DFT results

When orthorhombic Cs2PbClI3Br2 (Fmm2) is calculated with BLYP (remark: doubtful: it includes the strain energy of another functional's geometry), the mixing enthalpy with respect to I4mm Cs2PbClBr5 and I4mm Cs2PbClI5 is 0.896 meV/atom.
When tetragonal Cs2PbClI4Br (I4mm) is calculated with HSE06 (remark: doubtful: the cell and its end members may not have kept one structure), the mixing enthalpy with respect to I4mm Cs2PbClBr5 and I4mm Cs2PbClI5 is 3.048 meV/atom.